orthorhombic calcium hydride (010) surface, t_film = 7.1 Å
functional: HSE06@PBE
ionization energy: 5.18 eV

Sn2GeSeTe2 (space group P3m1), (11-20) surface, 8.5 Å film
functional: WC
ionization energy: 4.61 eV

GaN2Sc (11-20) surface (space group P3m1), t_film = 6.8 Å
functional: HSE06 hybrid DFT
ionization energy: 5.10 eV

BO4Sb (110) surface (space group I4_1/amd), t_film = 8.9 Å
functional: r2SCAN meta-GGA
ionization energy: 8.50 eV

Sc2GaN3 (space group P-3m1), (10-10) surface, 5.5 Å film
functional: GGA-PBE
ionization energy: 5.32 eV

CdMg2O3 (100) surface (space group C2/m), t_film = 13.2 Å
functional: GGA-PBEsol
ionization energy: 4.77 eV

AlB3N3P (010) surface (space group Cm), t_film = 7.0 Å
functional: HSE06@PBE
ionization energy: 5.83 eV

PbBr2 (space group P-3m1), sheet, 3 layers
functional: PBE0@PBE
ionization energy: 7.84 eV

BaPCl (space group Cc), (010) surface, 4.7 Å film
functional: LAK
ionization energy: 3.92 eV

SSeW, ultrathin sheet
functional: GGA-PBEsol
remark: doubtful
ionization energy: 5.79 eV

S6Sn2Ti, ultrathin sheet
functional: GGA-PBE
ionization energy: 6.46 eV

orthorhombic iron disulfide (010) surface, t_film = 8.1 Å
functional: GGA-PBE
remark: doubtful
ionization energy: 4.97 eV

SnGeSe2 (space group P21/m), sheet, 2 layers
functional: rev-vdW-DF2
ionization energy: 4.87 eV

Ga2SeTe (space group P3m1), ultrathin sheet, 4-layer stack
functional: PBE+D3
ionization energy: 4.71 eV

B2NP (11-20) surface (space group R3m), t_film = 7.2 Å
functional: HSE06 hybrid DFT
ionization energy: 5.46 eV

half-Heusler NiSbSc (110) surface, t_film = 10.7 Å
functional: DFT-LDA
ionization energy: 3.83 eV

alpha-tin (111) surface, hydrogen-terminated film, 15.1 Å thick
functional: GGA-PBE
ionization energy: 4.45 eV

CaO4Zn3 (010) surface (space group Amm2), t_film = 11.8 Å
functional: r2SCAN meta-GGA
ionization energy: 5.44 eV

AuPS4 (100) surface (space group I-4), t_film = 9.8 Å
functional: GGA-PBEsol
ionization energy: 5.57 eV

In2PSb (11-20) surface (space group R3m), t_film = 8.8 Å
functional: GGA-PBE
ionization energy: 4.71 eV

α-gallium oxide (0001) surface (space group R-3c), t_film = 4.5 Å
functional: HSE06@PBE
ionization energy: 7.47 eV

AsSSe2Tl3 (010) surface (space group Cm), t_film = 14.4 Å
functional: HSE06@PBE
ionization energy: 5.03 eV

chalcopyrite zinc tin arsenide (110) surface, t_film = 6.2 Å
functional: PW91
ionization energy: 4.79 eV

Sr2ZrTiO6 (space group I4/m), (100) surface, 5.7 Å film
functional: GGA-PBE
ionization energy: 5.40 eV

C3Si (11-20) surface (space group R3m), t_film = 5.6 Å
functional: r2SCAN meta-GGA
ionization energy: 5.19 eV

9R-zinc sulfide (11-20) surface, t_film = 7.5 Å
functional: DFT-LDA
ionization energy: 6.30 eV
observed: ZnS (phase not stated): ionisation energy 7.5 eV

HfSSe (space group P2/m), ultrathin sheet, 4-layer stack
functional: MS2
ionization energy: 5.97 eV

SnGeSTe (space group Cm), (010) surface, 8.4 Å film
functional: WC
ionization energy: 4.71 eV

Ga2SSe, ultrathin sheet
functional: r2SCAN meta-GGA
remark: doubtful
ionization energy: 6.31 eV

zirconia (ZrO2) (space group P4_2/nmc), (100) surface plane, t_film = 3.6 Å
functional: GGA-PBE
ionization energy: 6.12 eV

TiSn3S7Se, sheet
functional: HSE03
ionization energy: 6.97 eV

chalcopyrite BCuS2 (110) surface, t_film = 5.3 Å
functional: GGA-PBE
ionization energy: 5.59 eV